binary-encounter-Bethe (BEB) theory on G0W0 levels//ωB97X-D3(BJ) run on gaseous GeCl2(OH2), name: aquadichlorogermanium (remark: this method missed its lab check) finished: peak value of the total electron ionisation cross-section Q_ion = 13.1 Å²